Computed values

Rb₃TlPu₂Te₆ (C2/m, #12) was studied in r2SCAN+rVV10, where its sizes of spin moments (with spin-orbit coupling, Pu) equals 4.39 μB.

Within DFT-r2SCAN, Zr₄Mo₃ (P6/mmm, #191) is found to have a formation energy of -0.04 eV/atom.

Within DFT-r2SCAN, Y₃Co₁₃B₂ (P6/mmm, #191) is found to have a field gradient Vzz (B) of -0.49 ×10²¹ V/m², a field gradient's asymmetry (B) of 0.00, a quadrupole coupling size (B) of 0.477 MHz and a highest NQR line (B) of 0.238 MHz.

Within DFT-r2SCAN, Sc3Pt4 (R-3) is found to have a nearest neighbours (Sc–Pt) of 2.73 Å and a nearest neighbours (Pt–Pt) of 2.77 Å.

La₂Ag₅Zn₅ (Pmmm, #47) was studied in DFT-r2SCAN, where its reflectance (450 nm) equals 57 %, its reflectance (550 nm) equals 65 %, its reflectance (633 nm) equals 68 % and its reflectance (650 nm) equals 69 %.

Ba₂BePaS₅ (P2₁, #4) was studied in DFT-HSE06, where its calculated band gap equals 1.58 eV.

RbBa₂Mn₂F₁₁ (I4/mmm, #139) was studied in r2SCAN+U, where its mean electron effective mass equals 6.10 m_e.

Within r2SCAN+rVV10, CsPa₂Cl₈ (P-1, #2) is found to have a site moments (Pa) of 1.27 μB.